Compound, Space group, Functional, Average volume per atom [Å³ per atom]
monoclinic MgHg₅S₅Se, Cm, DFT-LDA, 24.9